Crystal & Symmetry & Theory & Remark & Result \\
\hline
Ta4VCo5 & P4/mmm & PBEsol & doubtful & near-Fermi-level density of states (DOS, window half-width ≈ 0.2 eV) 1.097 states/eV per atom; largest single-site spin moment (m$_{max}$) 0.003 μB; spin polarization ratio near the Fermi energy 5.83 % \\
CrNb$_{3}$ & C2/m & PBEsol & - & E$_{f}$ 0.07 eV atom⁻¹ \\
CoPSe & P2$_{1}$/c & r2SCAN & doubtful: the gap is so narrow that the bands may be inverted & electron effective mass 0.70 m₀ \\
C$_{8}$H$_{6}$S$_{2}$ & P2$_{1}$/c & r2SCAN+D3(BJ) & doubtful & electron effective mass 2.84 m₀ \\